First-principles data

low-density amorphous InGaZnO4 (5.24 g/cm³), O atom (neighbours Ga at 1.92 Å (which has 4 O), Ga at 1.94 Å (4 O), Zn at 2.00 Å (3 O), Zn at 2.34 Å (4 O); 2.68 Å from the defect) at an O vacancy (charge 0; the missing O was bonded to 2 In and 2 Zn; nearest metals In at 1.7 Å, Zn at 1.9 Å, In at 2.1 Å, Zn at 2.1 Å and Ga at 3.4 Å)
functional: r²SCAN ΔSCF
remark: not checked against measurements; a learned potential made the glass
ΔEB(O 1s) with respect to the pristine-film O average: 0.46 eV